Zr₂TiO₃ (P6̄2m, no. 189) by r²SCAN → mean atomic volume 12.2 Å3/atom